First-principles data

When C7 Ta6 V1 in Immm, no. 71 is calculated with DFT (LDA) (remark: doubtful: it includes the strain energy of another functional's geometry), the formation energy from the elements is -0.69 eV atom⁻¹.
When C1 Ga1 Pr3 in Pm-3m, no. 221 is calculated with DFT-PBE, the formation energy from the elements is -0.36 eV atom⁻¹.
When RuGe in P63/mmc (started as wurtzite) is calculated with DFT (LDA), the formation energy from the elements is 0.28 eV atom⁻¹.
When GeBi2Sb2Te7 in P3m1 is calculated with DFT (LDA) (remark: doubtful: it includes the strain energy of another functional's geometry), the formation energy from the elements is -0.14 eV atom⁻¹.
When ordered GeS1.5Se0.5 in P3m1, no. 156 is calculated with PET-MAD-S 1.6 (machine-learned potential) (remark: doubtful: it includes the strain energy of another functional's geometry), the formation energy from the elements is -0.24 eV atom⁻¹.
When Ba1 Ca1 O6 Ti2 in Pmm2, no. 25 is calculated with r2SCAN+rVV10 (remark: doubtful: it includes the strain energy of another functional's geometry), the formation energy from the elements is -3.50 eV atom⁻¹.
When Co1 Cu1 Hf2 in P4/mmm, no. 123 is calculated with SevenNet-0 (machine-learned potential), the formation energy from the elements is -0.25 eV atom⁻¹.
When ordered Ge0.25Si0.75O2 in P321, no. 150 is calculated with PBE+D3 (remark: doubtful: it includes the strain energy of another functional's geometry), the formation energy from the elements is -2.53 eV atom⁻¹.
When Al1 O6 Sc3 in Cm, no. 8 is calculated with MACE-MPA-0 (machine-learned potential), the formation energy from the elements is -3.45 eV atom⁻¹.
We ran SevenNet-l3i5 (machine-learned potential) on Al1 Au1 Ga1 in F-43m, no. 216 and found that its formation energy from the elements is -0.34 eV atom⁻¹.
When CaTi2ZrO6 in Fm-3m is calculated with DFT (LDA) (remark: doubtful: it includes the strain energy of another functional's geometry), the formation energy from the elements is -3.09 eV atom⁻¹.
We ran DFT-r2SCAN on WVO4 in I-4m2 (remark: doubtful: it includes the strain energy of another functional's geometry) and found that its formation energy from the elements is -2.26 eV atom⁻¹.
We ran PBEsol+D3(BJ) on Cs6 I4 O1 in R-3c, no. 167 (remark: doubtful: it includes the strain energy of another functional's geometry) and found that its formation energy from the elements is -1.68 eV atom⁻¹.
We ran rev-vdW-DF2 on Al1 As2 B1 in C2/m, no. 12 and found that its formation energy from the elements is 0.00 eV atom⁻¹.
We ran PBE+D3(BJ) on Ni1 Te1 in R-3m, no. 166 and found that its formation energy from the elements is -0.17 eV atom⁻¹. Experimentally, Ni1 Te1 (hexagonal, P63/mmc) has a formation enthalpy of -35.6 kJ/mol, or -0.184 eV/atom (298 K).
When Ge3 Mo2 Nb2 Si5 in Amm2, no. 38 is calculated with DFT-PBE, the formation energy from the elements is -0.31 eV atom⁻¹.
We ran DFT-PBE on MgSiO3 ilmenite and found that its formation energy from the elements is -2.68 eV atom⁻¹. Experiment gives MgSiO3 (R-3) a formation enthalpy of -1486.6 kJ/mol (ilmenite, 298 K).
When B2 In1 N3 in C2/m, no. 12 is calculated with r2SCAN+rVV10 (remark: doubtful: it includes the strain energy of another functional's geometry), the formation energy from the elements is -0.47 eV atom⁻¹.
When PdS2 in Pbca is calculated with DFT (LDA), the formation energy from the elements is -0.43 eV atom⁻¹. In the lab, it shows a formation enthalpy of -18.7 kcal/mol, or -0.27 eV/atom (298 K).
We ran PBE+U on Ag2 Ni1 O8 V3 in R-3m, no. 166 and found that its formation energy from the elements is -1.77 eV atom⁻¹.
When Nb1 Pt2 Si3 in Pmc2_1, no. 26 is calculated with DFT-r2SCAN (remark: doubtful: it includes the strain energy of another functional's geometry), the formation energy from the elements is -0.65 eV atom⁻¹.
We ran PET-OMat-S (machine-learned potential) on B2 In1 N2 P1 in Cm, no. 8 and found that its formation energy from the elements is -0.18 eV atom⁻¹.
We ran SevenNet-0 (machine-learned potential) on Al1 O4 P1 in P-42_1m, no. 113 and found that its formation energy from the elements is -2.19 eV atom⁻¹. Experiment gives Al1 O4 P1 (phase not stated) a formation enthalpy of -2.9949 eV/atom (single crystal, 298 K).
We ran PBE+D3 on La2Si3O9 in P63/m and found that its formation energy from the elements is -3.05 eV atom⁻¹.
When Bi1 Fe1 Mn1 O6 Sr1 in R3, no. 146 is calculated with DFT-PBE, the formation energy from the elements is -1.71 eV atom⁻¹.
When Ba3 O9 Sn1 Zr2 in P4/mmm, no. 123 is calculated with DFT-PBE, the formation energy from the elements is -2.93 eV atom⁻¹.
We ran PET-OMat-S (machine-learned potential) on N1 V1 in P6_3/mmc, no. 194 and found that its formation energy from the elements is -1.10 eV atom⁻¹. Measurements on N1 V1 (fcc, Fm-3m) find a formation enthalpy of -217.1 kJ/mol.
We ran DFT-PBE on Al3 Ru2 Ta3 in Pmm2, no. 25 and found that its formation energy from the elements is -0.32 eV atom⁻¹.
We ran DFT (LDA) on Ga1 In1 O3 in R3c, no. 161 and found that its formation energy from the elements is -2.07 eV atom⁻¹.
We ran PET-MAD-S 1.6 (machine-learned potential) on C1 Hf1 in P6_3/mmc, no. 194 (started as wurtzite) and found that its formation energy from the elements is -0.88 eV atom⁻¹. Experimentally, C1 Hf1 (B1, Fm-3m) has a formation enthalpy of -230.3 kJ/mol (298 K).
When C3 Ta1 V2 in P-6m2, no. 187 is calculated with DFT-PBE (remark: doubtful: it includes the strain energy of another functional's geometry), the formation energy from the elements is -0.36 eV atom⁻¹.
We ran rev-vdW-DF2 on Ni1 P1 Se3 in R-3, no. 148 (remark: not the ground state) and found that its formation energy from the elements is -0.12 eV atom⁻¹.